Calculated properties

Q: What does HSE06 on r2SCAN geometries give for an O atom (bonded to 1 Ga and 3 Zn at 1.92 to 2.39 Å) in amorphous ternary oxide containing gallium and zinc in a mole ratio of 1 to 2 (no defects, quench #1) (remark: such values missed their lab check; a learned potential made the glass)?
A: The ¹⁷O quadrupole coupling constant (C_Q) is -3.15 MHz.

Q: What does r2SCAN ΔSCF on r2SCAN+rVV10 geometries give for a C atom (in CH3; bonded to 3 H, and to Si of the surface) of reacted AlMe3 (split into C2H6Al (on Si) and CH3 (on Si)) on bare Si(100), with buckled dimers (p(2×2)) (coverage 0.85 per nm²) (remark: not checked against measurements; other products may be lower)?
A: The ΔE<sub>B</sub>(C 1s) relative to gaseous Me3Al (reference C bound to 3 H and Al) is -0.54 eV, the ΔBE_initial(C 1s) vs. C bonded to 3 H and Al in AlMe3(g) is 1.42 eV and the final-state (screening) part of the C 1s shift (relative to C bonded to 3 H and Al in gaseous AlMe3) is -1.96 eV.

Q: What does r2SCAN+rVV10 give for monoclinic (P21/c) HfO2 with Al on 3.12% of the cation sites and F on 1.56% of the anion sites (stress-free, one quasi-random Hf31AlO63F cell)?
A: The Al effective coordination number is 5.3, the mean interatomic distance from Al to its bonded neighbors is 1.930 Å, the Hf effective coordination number is 6.7, the mean interatomic distance from Hf to its bonded neighbors is 2.123 Å, the O effective coordination number is 3.4 and the mean interatomic distance from O to its bonded neighbors is 2.117 Å.

Q: What does B3LYP-D4/C-PCM give for the aqueous cleavage of the Hf-N bond of Hf(NH2)3-NHHf(NH2)3 (a cluster model of a nitrogen-rich nitride of Hf) by H3PO4 (3 further explicit waters, etchant at 1 mol/L, a path on which the metal first binds the new group) (remark: this method missed its lab check; another path, with a much lower barrier, may be taken instead; the metal has fewer neighbors than in many solids, so may react far more easily than its film; the metal may hold too few waters; ωB97M-V's barriers on metals are below measured ones; forms with a further bridge, which can be much lower, were left out)?
A: The Gibbs free energy increase at 25 °C between the two points that define the ωB97M-V barrier is 74.9 kJ/mol.

Q: What does r2SCAN+rVV10//rev-vdW-DF2 give for atomic P adsorbed on Al/Rh-terminated RhAl(110) (remark: the same calculation in rev-vdW-DF2 missed its lab check)?
A: The reaction energy of formation from gaseous PH<sub>3</sub> and gaseous H<sub>2</sub> is -0.96 eV.

Task: estimate the r2SCAN+rVV10 result for antipolar o-ZrO<sub>2</sub> (Pbca) with 9.38% Ba cation substitution compensated by 4.69% vacancies on the O sublattice (relaxed lattice parameters and positions (zero stress), one Zr<sub>29</sub>Ba<sub>3</sub>O<sub>61</sub> SQS, no configurational averaging).
Answer: Bader charge of Ba (average) 1.54 e, Bader charge of Zr (average) 2.67 e and Bader charge of O (average) -1.35 e

Q: What does PBEsol give for an α-PbO<sub>2</sub>-type (TiO<sub>2</sub>)_8 cell with La occupying 1 and Sb occupying 1 of the Ti positions (minimum-energy configuration among those examined, at zero applied stress) (remark: the same calculation in r2SCAN+rVV10 missed its lab check; the rutile cell is partly reconstructed; functionals give different forms of the rutile cell; the α-PbO2-type cell is partly reconstructed; these methods wrongly put other TiO2 phases below rutile; the α-PbO2-type cell's phonons weren't tested)?
A: The total-energy difference (this phase minus rutile) is -70.4 meV per formula unit.

Q: What does RPBE//rev-vdW-DF2 give for the decomposition of adsorbed COOH to adsorbed CO<sub>2</sub> and adsorbed H on the silicon-terminated (10-11) face of hexagonal MoSi<sub>2</sub> (remark: not checked against measurements; the surface itself rearranges)?
A: The reaction energy for separately adsorbed reactants and products is -0.13 eV.

Q: What does r2SCAN+rVV10 give for wurtzite AlN co-doped with Zn (8.33% of cation sites) and Ta (4.17% of cation sites) (relaxed lattice parameters and positions (zero stress), one Al<sub>42</sub>Zn<sub>4</sub>Ta<sub>2</sub>N<sub>48</sub> SQS, no configurational averaging) (remark: not checked against measurements)?
A: The cell parameter a is 3.131 Å and the c-axis length is 5.009 Å.

Q: What does r2SCAN give for nonpolar orthorhombic Pbcn HfO<sub>2</sub> co-doped with 6.25% Nb on the cation sublattice and 3.12% N on the anion sublattice (relaxed lattice parameters and positions (zero stress), one Hf<sub>30</sub>Nb<sub>2</sub>O<sub>62</sub>N<sub>2</sub> SQS, no configurational averaging) (remark: not checked against measurements)?
A: The E − E_Pca2_1 is 8.6 meV per formula unit.

Task: estimate the CCSD(T)//ωB97X-D3(BJ) result for the electron-induced loss of a singly charged sulfur cation from gas-phase MoSF<sub>3</sub> leaving neutral MoF<sub>3</sub> and 2 free electrons (remark: not checked against measurements; some of this molecule's thresholds have a large triples correction).
Answer: E<sub>th</sub> (thermochemical, 0 K) 14.11 eV

Task: estimate the r2SCAN result for interstitial H in non-crystalline InGaZnO<sub>4</sub> (q = +1, hydroxyl site: O coordinated by Zn (2.02 Å), Zn (2.08 Å), In (2.39 Å), next O 1.89 Å away from H) (remark: a learned potential made the glass; this method's wavenumbers just missed their lab check).
Answer: ν_O-H (harmonic) 3464 cm^-1, interatomic distance of the O–H bond 0.979 Å and Bader charge on H 0.59 e

Q: What does optB88-vdW//rev-vdW-DF2 give for CH<sub>3</sub>CCHC* → CH<sub>2</sub>CCHC* + H* on Co/Si-terminated CoSi(100) (remark: not checked against measurements)?
A: The reaction energy for separately adsorbed reactants and products is 0.50 eV.

Q: What does r2SCAN give for interstitial Li in titanium tantalum nitride (TiTaN<sub>2</sub>) (I4<sub>1</sub>/amd) (ordered phase of the alloy)?
A: The Bader charge on Li is 0.79 e, the μ(Li) is 0.0 μB, the relaxation volume is 9.9 Å3, the closest Li-N contact is 1.79 Å, the closest Li-Ti contact is 2.14 Å and the closest Li-Ta contact is 2.24 Å.

Task: estimate the r2SCAN on PBEsol geometries result for randomly distributed O interstitials in ruthenium aluminide (Pm-3m) (6.1 for every 100 atomic sites of the perfect crystal).
Answer: Fermi-level DOS per atom 0.58 states/(eV atom)

Task: estimate the r2SCAN-D4//ωB97X-D3(BJ) result for the gas-phase dissociative electron attachment e⁻ + MgHEt → MgEt⁻ + H (remark: not checked against measurements).
Answer: E<sub>th</sub> (thermochemical, 0 K) 2.04 eV

Q: What does r2SCAN with half a core hole give for an O atom (neighbours Ga at 1.87 Å (which has 4 O), Ga at 1.91 Å (4 O), In at 2.22 Å (6 O), In at 2.46 Å (6 O); 2.22 Å from the defect) at an O vacancy (charge +2; the missing O was bonded to 1 In and 2 Ga; nearest metals Ga at 2.0 Å, In at 2.1 Å, Ga at 2.3 Å, Zn at 2.7 Å and In at 3.4 Å) in amorphous In-Ga-Zn-O (In:Ga:Zn = 3:1:1) (broadened by 1 eV, energy scale aligned to the experimental peak of ZnO) (remark: such values missed their lab check; a learned potential made the glass)?
A: The leading-edge position of the O K-edge XAS at σ<sub>abs</sub> = 0.25 Mb is 532.63 eV, the spectral centroid E<sub>c</sub> of the oxygen K-edge absorption in the range 528 to 548 eV is 538.73 eV, the O K-edge NEXAFS peak position (1st of 2) is 535.0 eV and the hν at the 2nd of 2 O K-edge absorption maxima is 538.7 eV.

Task: estimate the HSE06-D3(BJ) on r2SCAN+rVV10 geometries result for one argon atom on free-standing single-layer hexagonal BN containing a single nitrogen vacancy (the relaxed defect's two sides differ, and one is called the upper, in its physisorption well on the upper side).
Answer: M<sub>tot</sub> (spin) 1 μB and calculated HOMO–LUMO gap at the Γ point in a periodic sheet of 71 atoms 1.86 eV

Q: What does r2SCAN+rVV10 give for NH2 adsorbed on bare Ir(111) (coverage 0.98 per nm², intact)?
A: The adsorbate charge state from Bader charge analysis (net charge, electron gain negative) is -0.22 e, the change in surface work function due to the adsorbate is -0.60 eV and the absolute Hirshfeld spin moment of the adsorbate is 0.00 μB.

Task: estimate the HSE06 result for substitutional Mg on the Si site next to substitutional N on the O site in alpha-quartz silica (charge state -1, total spin 1, approximate point group C1) (remark: such values missed their lab check; not corrected for spin contamination; values under 150 MHz may be the supercell's).
Answer: ZFS parameter D (spin-spin only) 49586 MHz and magnitude of the zero-field splitting parameter E (spin-spin contribution only) 36 MHz

Q: What does r2SCAN-D4//ωB97X-D3(BJ) give for the gas-phase dissociative ionization e⁻ + n-C4H10 → nBu⁺ (rearranged) + H + 2 e⁻ (parent molecule: butane)?
A: The E<sub>th</sub> (thermochemical, 0 K) is 11.16 eV.

Task: estimate the r2SCAN result for substitutional Al on the In site next to substitutional C on the O site in c-indium oxide (q = +2, point group C1) (remark: the structure may be metastable in r2SCAN).
Answer: mean C–O distance (defect C to 2 O neighbours) 1.284 Å, mean Al–O distance (defect Al to 3 O neighbours) 1.777 Å and net integrated spin magnetization 0 μB

Task: estimate the B3LYP-D4/C-PCM with no outer waters result for [Ir(OH)<sub>5</sub>(H<sub>2</sub>O)]²⁻(aq) (octahedral, spin multiplicity 1).
Answer: r(O–H) for the most positive H 0.974 Å, zero-point energy 232.1 kJ/mol and coordination number of Ir 6

Task: estimate the r2SCAN result for BaZnSn intermetallic (P6<sub>3</sub>/mmc) (r2SCAN-relaxed structure).
Answer: ⟨v<sub>F</sub>⟩ 4.83 ×10⁵ m/s